{"formula": "Fe3Mn2", "sg": "Fmmm", "case": "-2.4% uniaxial strain along [010]", "xc": "PET-OMat-S (machine-learned potential)", "energy relative to the unstrained cell [meV/atom]": 4.079, "uniaxial stress, positive in tension [GPa]": -4.685}
{"formula": "matlockite-type SrFCl", "sg": "P4/nmm", "xc": "GW (G₀W₀@PBE)", "computed band gap [eV]": 8.60}
{"formula": "MnCoNi6", "sg": "P4/mmm", "xc": "DFT (PBE)", "density of states within about 0.2 eV of the Fermi level [states/eV per atom]": 1.158, "spin polarisation near the Fermi level [%]": -66.11, "largest spin moment on one atom [μB]": 3.375}
{"formula": "zirconium titanate (ZrTiO4)", "sg": "P-4m2", "case": "at 6 GPa", "xc": "DFT (PBE)", "volume [Å³ per atom]": 10.5}